{"formula": "Pt(111) with 0.25 ML O at fcc hollows, (2×2) cell", "case": "reaction Pt(MeCp)Me3 → C9H15Pt* + H* (dissociative adsorption), 1.07 nm² surface cell", "xc": "r2SCAN+rVV10", "remark": "its electronic state is in doubt", "Bader atomic charge Q(Pt) of the reacting atom in the transition-state structure [e]": 0.00, "Bader atomic charge Q(C) of the reacting atom in the transition-state structure [e]": -0.07, "Bader atomic charge Q(H) of the reacting atom in the transition-state structure [e]": 0.07}